Calculated properties

[RPBE//r2SCAN+rVV10] fluorinated (-111) surface of monoclinic ZrO₂ with 18.0 F atoms per nm², reaction Zr* + 4 F* + 3 HCOOH(g) → Zr vacancy + ZrF(HCOO)3(g) + 3 HF(g) at a top Zr atom (originally bonded to 6 F; already out on the surface, 6.4 Å from its lattice site), reconstructed surface, 1.33 nm² cell (remark: r2SCAN+rVV10 missed its lab check on which materials etch; the surface has many rebuilt forms, and lower ones may exist; the surface is metastable, as it has a lower form): overall reaction energy per atom removed = 2.20 eV